DFT results

| Formula | Symmetry | System | Functional | Result |
|---|---|---|---|---|
| KTlI2 | P-3m1 | - | r2SCAN meta-GGA | bulk modulus K 14 GPa |
| Cu2InGaO4 | Pmma | +1.5% uniaxial strain along [001] | DFT (PBE) | strain energy E_s 1.310 meV per atom; uniaxial stress (+ tensile, − compressive) 2.278 GPa |